Crystal; Space group; Case; Functional; Result
HfSnSe4 (hafnium tin selenide); -; isolated sheet, uniaxial strain of -2% parallel to the shortest primitive vector; LDA; density of states within about 0.2 eV of the Fermi level 0.190 states/eV per atom
trigonal NbMoN2 (niobium molybdenum nitride); P3m1; -; LAK; "density of states within about 0.2 eV of the Fermi level 0.568 states/eV per atom; mean Fermi velocity 3.295 10⁵ m/s"
rhombohedral Ti3Nb2N5 (titanium niobium nitride); R-3m; at 3 gigapascals; r2SCAN; density of states within about 0.2 eV of the Fermi level 0.406 states/eV per atom
tetragonal FeSrNO2; P4/mmm; -; PBEsol; "density of states within about 0.2 eV of the Fermi level 0.452 states/eV per atom; spin polarisation near the Fermi level -6.16 %; largest spin moment on one atom 2.085 μB"
tetragonal Ni-W compound NiW; P4/mmm; at the lattice parameters of NiFe; r2SCAN; "density of states within about 0.2 eV of the Fermi level 0.725 states/eV per atom; mean Fermi velocity 5.088 10⁵ m/s; largest spin moment on one atom 0.000 μB"
monoclinic Ta5WN3 (tantalum tungsten nitride); Cm; -; RPBE; density of states within about 0.2 eV of the Fermi level 0.453 states/eV per atom
rhombohedral VNb2TaC4 (vanadium niobium tantalum carbide); R3m; uniaxial strain ∥ [0001]: +0.5%; r2SCAN; density of states within about 0.2 eV of the Fermi level 0.387 states/eV per atom
trigonal Si5C3Ge2; P3m1; -; PBE; density of states within about 0.2 eV of the Fermi level 0.212 states/eV per atom
trigonal Si2CGe; P3m1; at 8 gigapascals; LDA; density of states within about 0.2 eV of the Fermi level 0.330 states/eV per atom
Li3Cr2Zn3; P4mm; -; PBEsol; "density of states within about 0.2 eV of the Fermi level 0.525 states/eV per atom; spin polarisation near the Fermi level -13.41 %; largest spin moment on one atom 3.401 μB"
Heusler InAg2Li; -; +2% strain along the [111] axis, no transverse cell relaxation; PBE; "density of states within about 0.2 eV of the Fermi level 0.292 states/eV per atom; mean Fermi velocity 11.96 10⁵ m/s; energy relative to the unstrained cell 2.430 meV/atom; uniaxial stress, positive in tension 2.125 GPa"
HfV2MoN4; P2/m; -1.6% biaxial strain in the (001) plane; PBE; "density of states within about 0.2 eV of the Fermi level 0.364 states/eV per atom; energy relative to the unstrained cell 9.570 meV/atom; mean in-plane stress, positive in tension -9.913 GPa"